DFT results

monoclinic ZrO2, space group P21/c, with Sc on 3.12% and V on 3.12% of cation sites, σ = 0, single SQS configuration, Zr30ScVO64 by HSE06 (remark: not checked against measurements) => computed E_gap (counting any defect levels) 3.45 eV
(Zn, V)-codoped w-AlN with Zn on 16.7% and V on 8.33% of cation sites, σ = 0, single SQS configuration, Al36Zn8V4N48 by r2SCAN+rVV10 (remark: the same calculation in HSE06 missed its lab check) => computed E_gap (counting any defect levels) 0.57 eV
polar o-ZrO2 with 6.25% of the cations replaced by Ti, (001) film, -2% biaxial strain, one Zr30Ti2O64 SQS by HSE06 on r2SCAN+rVV10 geometries (remark: not checked against measurements) => computed E_gap (counting any defect levels) 4.73 eV
rutile TiO2 supercell (12 formula units) containing 1 oxygen vacancy and 1 Pb substituting for Ti, lowest-energy configuration found, zero stress, space group Pm by PBEsol (remark: not checked against measurements; the rutile cell is partly reconstructed; the rutile cell can't hold a distortion that may lower it) => computed E_gap 2.08 eV
Pca2₁ Hf0.5Zr0.5O2 with 6.25% La on cation sites, compensated by vacancies on 1.56% of O sites, polar-phase (111) in-plane lattice, ε∥ = -2%, this phase in its lowest-energy epitaxial orientation, single quasirandom Hf15Zr15La2O63 supercell by HSE06 on r2SCAN+rVV10 geometries (remark: not checked against measurements) => computed E_gap (counting any defect levels) 5.09 eV
Mn-doped tetragonal (P42/nmc) Hf0.5Zr0.5O2 with Mn on 6.25% of cation sites and compensating vacancies on 3.12% of O sites, σ = 0, single SQS configuration, Hf15Zr15Mn2O62 by HSE06 on r2SCAN+rVV10 geometries (remark: not checked against measurements) => computed E_gap (counting any defect levels) 4.06 eV
monoclinic (P21/c) Hf0.5Zr0.5O2 with La on 6.25% of the cation sites, Si on 3.12% of the cation sites and compensating vacancies on 1.56% of the O sites, stress-free, one quasi-random Zr15Hf14La2SiO63 cell by HSE06 on r2SCAN+rVV10 geometries (remark: not checked against measurements) => computed E_gap (counting any defect levels) 5.52 eV
polar Pca2₁ orthorhombic Hf0.5Zr0.5O2, (011) film, 0% biaxial strain, one Hf16Zr16O64 SQS by HSE06 on r2SCAN+rVV10 geometries (remark: not checked against measurements) => computed E_gap 5.72 eV
zinc-blende-type AlN alloyed with Zn and Mo at cation fractions of 6.25% and 2.08%, respectively, σ = 0, single SQS configuration, Al44Zn3MoN48 by HSE06 on r2SCAN+rVV10 geometries (remark: this method missed its lab check) => computed E_gap (counting any defect levels) 2.43 eV
polar orthorhombic (Pca21) HfO2 with La on 6.25% of the cation sites, compensating vacancies on 1.56% of the O sites and uncompensated vacancies on 3.12% of the O sites, stress-free, one quasi-random Hf30La2O61 cell by HSE06 (remark: not checked against measurements) => computed E_gap (counting any defect levels) 1.30 eV
monoclinic (P21/c) ZrO2 with Al on 6.25% of the cation sites, Ce on 3.12% of the cation sites and compensating vacancies on 1.56% of the O sites, stress-free, one quasi-random Zr29Al2CeO63 cell by HSE06 (remark: not checked against measurements) => computed E_gap (counting any defect levels) 4.12 eV
Y-doped wurtzite Al0.67Sc0.33N with Y on 12.5% of cation sites, zero stress, single Al26Sc16Y6N48 SQS, lowest-energy unconstrained switching path found, 48 f.u. reversed by HSE06 on r2SCAN+rVV10 geometries => computed E_gap (at the transition state) 3.25 eV